one Pt adatom on graphene stretched biaxially by 3% / r2SCAN+rVV10 (remark: this method missed its lab check on barriers) / lowest-barrier direction's hop activation energy: 0.183 eV
single B atom adsorbed on Ta(100) / PBEsol (remark: the same calculation in r2SCAN+rVV10 missed its lab check on barriers) / lowest-barrier direction's hop activation energy: 2.136 eV
a single Mg adatom on monolayer h-BN / r2SCAN+rVV10 (remark: this method missed its lab check on barriers; a barrier under about 0.01 eV isn't resolved) / lowest-barrier direction's hop activation energy: 0.000 eV
single Pb adatom on Si(100)-(2×1):H (1 H per Si dimer atom) / PBEsol (remark: the same calculation in r2SCAN+rVV10 missed its lab check on barriers; assumes that the spin changes freely along the path) / lowest-barrier direction's hop activation energy: 1.351 eV
single H atom adsorbed on Rh(100) / r2SCAN+rVV10 (remark: this method missed its lab check on barriers; the program warned about an electronic state) / lowest-barrier direction's hop activation energy: 0.062 eV
single Ni adatom on bare CoSi2(111), ending in a Si-Co-Si trilayer / RPBE (remark: the same calculation in r2SCAN+rVV10 missed its lab check on barriers) / lowest-barrier direction's hop activation energy: 1.602 eV
single Ag adatom on uncoated NiAl(110) / RPBE (remark: the same calculation in r2SCAN+rVV10 missed its lab check on barriers) / lowest-barrier direction's hop activation energy: 0.234 eV / adatom migration barrier for hopping in the second most favourable direction: 0.237 eV
adsorbed Al monomer on compressively strained Ag(111) (1.5%, biaxial) / PBEsol (remark: not checked against measurements) / lowest-barrier direction's hop activation energy: 0.071 eV